DFT results

Calculations on eta2-CuAl (r²SCAN geometry, b < c < a setting) with r2SCAN + Boltzmann transport with a constant relaxation time (remark: this method missed its lab check on Hall coefficients for a constant mean free path) yield an ordinary ⟨R<sub>H</sub>⟩ (295 K, B → 0, orientation average) of 0.768 ×10⁻¹⁰ m³/C.
With transition-state theory on HSE06-D3(BJ)//r2SCAN+rVV10, we obtain for tricarbonyl(1,3-cyclohexadiene)ruthenium adsorbed on Si(100)-(2×1) with H-Si-Si-H surface dimers (one H per dimer atom) (surface cell area 1.18 nm², p = 10 Pa) (remark: not checked against measurements) a log10 of the equilibrium fractional coverage by the intact molecule at 250 °C, ignoring reactions of -8.8.
With ωB97M-V//ωB97X-D3(BJ), we obtain for gaseous TiCl4(OMe2) (name: tetrachloro(dimethyl ether)titanium) (remark: not checked against measurements; far from the other functionals) a VDE of the anion of 3.39 eV.
Calculations on Cl migration by the interstitial mechanism in NiAl [Pm-3m] with PBEsol on rescaled r2SCAN geometries (remark: not checked against measurements; the small cell strains the interstitial, raising its energy; the small cell strains the saddle, raising its energy) yield a migration energy for three-dimensional diffusion excluding zero-point energy of 0.26 eV and an energy barrier to diffusion in 3D with zero-point vibrational energy from r2SCAN of 0.25 eV.
Calculations on a C atom (in C4H10Al; bonded to 3 H and C; one of 2 alike) of reacted AlEt3 (split into C4H10Al (on O) and C2H5 (on Si)) on amorphous SiO<sub>2</sub> with 4.1 OH groups/nm² (at a coverage of 0.69/nm²) with r2SCAN on r2SCAN+rVV10 geometries (remark: one small patch, and a learned potential made the glass; the surface is metastable, as it has a lower form; other products may be lower) yield a C Bader charge (ground state) of 0.04 e, a final-state partial charge on C from Bader analysis, including the charge of the core hole of -1.11 e and an increase in the adsorbate's Bader electron population with the core hole (an overestimate of the charge transfer) of 0.08.
With r2SCAN meta-GGA, we obtain for a free-standing 0.82 nm diameter [110] nanowire of MoSi<sub>2</sub> [I4/mmm] (18 atoms per unit cell, composition Mo<sub>6</sub>Si<sub>12</sub>) (remark: magnetic here, unlike the bulk, perhaps spuriously; functionals differ widely on its moments; its moments gain little, and may vanish with more k-points) a largest local magnetic moment on any atom of 0.30 μB, a minimum local magnetic moment (negative if antiparallel to the largest) of 0.00 μB and a Σμ_i over all atoms in the 18-atom cell of 1.04 μB.
Calculations on Cl_O in amorphous In-Zn oxide (In:Zn = 1:2) (O site, d(O–Zn) = 1.92, 1.99, 2.08 Å and d(O–In) = 2.10 Å in the defect-free cell) with HSE06 hybrid DFT (remark: a learned potential made the glass; not checked against measurements; one site in one model) yield a reaction energy ΔE for V_O (charge 0) + ½Cl<sub>2</sub> → filled site (charge +1) with E<sub>F</sub> at the conduction band minimum (negative if favourable) of -1.37 eV and a reaction energy ΔE for V_O (charge +2) + ½Cl<sub>2</sub> → filled site (charge +1) with E<sub>F</sub> at the conduction band minimum (negative if favourable) of -1.05 eV.
Calculations on a t-HfO<sub>2</sub> (100) slab in vacuum (P42/nmc, 8 cation layers) (top and bottom surfaces each with 1 × (3 O removed, 2 N put in their place) per 37 Å² in-plane cell, indices in the 3.6 × 3.6 × 5.2 Å basis) with r2SCAN+rVV10 (remark: not checked against measurements; it may have no barrier to the lower form; only metastable) yield a surface formation energy (mean of both faces, relative to the crystal and free NH3 and H2O at 0 K) of 3.9 J/m2, an E − E<sub>ref</sub> (ref.: bulk monoclinic P21/c with isolated NH<sub>3</sub> and H<sub>2</sub>O at 0 K) of 1248.7 meV per cation, an E<sub>rel</sub> with respect to the lowest minimum located for this film of 26 meV per cation and an absolute electrostatic potential energy difference between the vacuum regions on either side of the slab of 0.00 eV.
With HSE06 on r2SCAN geometries, we obtain for a Ga atom (bonded to 4 O; 3.69 Å from the defect) at an O vacancy holding two H (charge 0; as two H on metals; the missing O was bonded to 2 Ga and 1 Zn; nearest metals Ga at 1.7 Å, Zn at 1.9 Å, Ga at 2.9 Å, Zn at 3.4 Å and Zn at 3.6 Å) in amorphous gallium zinc oxide with an atomic Ga:Zn ratio of 1:5 (remark: such values missed their lab check; a learned potential made the glass; includes a lasting rearrangement of the glass) a ⁷¹Ga quadrupolar coupling constant C_Q of 21.4 MHz.
Calculations on the initial uptake of SnCl4 with no inhibitor on bare Ge(100), with buckled dimers (p(2×2)) versus amorphous SiO2 with 4.1 OH per nm² (precursor at 10 Pa) with transition-state theory on HSE06-D3(BJ)//r2SCAN+rVV10 (no better than guessing on published processes) (remark: r2SCAN+rVV10 missed its lab check on sticking probabilities; first steps on ideal surfaces, not a film's selectivity; one patch of a glass that a learned potential made; the slab has a lower form; this approach missed its lab check on selectivity; uptake on SiO2 may be too low; uptake on bare Ge may be too high) yield a log10[r<sub>uptake</sub>(bare Ge)/r<sub>uptake</sub>(SiO<sub>2</sub>)] at 250 °C of 4.6, a log10[r<sub>uptake</sub>(bare Ge)/r<sub>uptake</sub>(SiO<sub>2</sub>)] at 400 °C of 4.5 and a log10[r<sub>uptake</sub>(bare Ge)/r<sub>uptake</sub>(SiO<sub>2</sub>)] at 550 °C of 4.4.
Calculations on an O atom (neighbours Ga at 1.92 Å (which has 3 O), Zn at 2.09 Å (4 O), In at 2.22 Å (4 O), In at 2.25 Å (5 O); 2.49 Å from the defect) at an O vacancy holding one H (charge +1; as H on metal; the missing O was bonded to 2 In and 1 Ga; nearest metals Ga at 1.7 Å, In at 2.0 Å, In at 2.4 Å, Ga at 3.3 Å and Zn at 3.8 Å) in InGaZnO<sub>4</sub> in a low-density amorphous state at 4.75 g/cm³ with r2SCAN meta-GGA (remark: such values missed their lab check; a learned potential made the glass) yield an electric quadrupole coupling constant C_Q of the O-17 nucleus of 3.26 MHz and an electric-field-gradient (EFG) asymmetry η of 0.59.
Calculations on Ru_5 cluster adsorbed on Ag(111) (minimum-energy configuration found, non-reacted with the surface) with r2SCAN+rVV10 (remark: this method missed its lab check; its magnetic state differs between methods) yield an energy released per atom when isolated adatoms aggregate into the cluster (positive if exothermic) of 1.61 eV, an energy to remove one atom from the cluster as an isolated adatom of 1.79 eV, a formation energy per atom relative to the bulk metal of 2.38 eV, an E<sub>b</sub>/n relative to isolated gas-phase atoms (positive = bound) of 4.29 eV and an energy to split into supported clusters of 3 and 2 atoms of 2.42 eV.